Simulation summary

* InVTi₂ (P4/mmm, tetragonal): DFT (PBEsol) magnetization M 0.0 μ_B/atom
* Mn₂NiS₄ (Fd-3m, cubic): DFT (r2SCAN) average voltage vs. Li down to 0.05 V 1.62 V, lithium storage capacity with a lower cutoff voltage of 0.05 V 722 mAh/g, ΔV/V0 after Li uptake to a lower cutoff of 0.05 V 90 %
* Co2Al5 (P63/mmc): DFT (PBEsol) magnetization M 0.0 μ_B/atom
* Y₂Ba₃O₆ (I4/mmm, tetragonal): hybrid DFT (HSE06) computed energy band gap 4.0 eV